Computed values

Q: What does ωB97X-D3(BJ) give for the gas-phase ligand metathesis Ir(hfac)(CO)2 + AlCl3 → IrCl(CO)2 + Al(hfac)Cl2 (hfac: hexafluoroacetylacetonate)?
A: The length of the new iridium–chlorine bond in the first reaction product is 2.23 Å, the Mayer bond order between the newly bonded Ir and Cl atoms in the first product is 0.98, the Hirshfeld partial charge on the Ir atom of the first product is 0.11 e, the distance between the newly bonded Al and O atoms in the second product is 1.83 Å, the MBO of the newly formed Al–O bond in product 2 is 1.45 and the Hirshfeld charge at the Al center of the second product is 0.49 e.

Task: estimate the ωB97X-D3(BJ) result for the pre-reaction complex of the gas-phase protolysis IrCl3 + HCOOH → Ir(HCOO)Cl2 + HCl (spin triplet).
Answer: Ir-Cl bond length (bond that breaks during the reaction) 2.30 Å, Mayer bond order of the Ir–Cl bond broken in the reaction 0.79, H-O bond length (bond that breaks during the reaction) 1.01 Å, Mayer bond order of the H–O bond broken in the reaction 0.82, Ir–O distance (bond formed in the reaction) 2.10 Å and Mayer bond order of the new Ir–O bond made by the reaction 0.39

Q: What does ωB97X-D3(BJ) give for the transition state of the gas-phase protolysis IrCl(CO)3 + HI → IrI(CO)3 + HCl (singlet path)?
A: The r(Ir–Cl) for the bond being broken is 2.46 Å, the bond order (Mayer) of the Ir–Cl bond undergoing cleavage is 0.49, the r(H–I) for the bond being broken is 1.98 Å, the bond order (Mayer) of the H–I bond undergoing cleavage is 0.42, the d(Ir–I) of the forming bond is 2.80 Å and the Mayer bond order of the forming Ir-I bond is 0.41.

Task: estimate the ωB97X-D3(BJ) result for the gas-phase complex formed between IrCl3 and (CH3)2NNH2 before protolysis releases HCl and leaves Ir(CH3N(CH3)NH)Cl2 (spin triplet).
Answer: Ir-Cl bond length (bond that breaks during the reaction) 2.26 Å, Mayer bond order of the Ir–Cl bond broken in the reaction 0.93, H-N bond length (bond that breaks during the reaction) 1.02 Å, Mayer bond order of the H–N bond broken in the reaction 0.94, Ir–N distance (bond formed in the reaction) 2.10 Å and Mayer bond order of the new Ir–N bond made by the reaction 0.61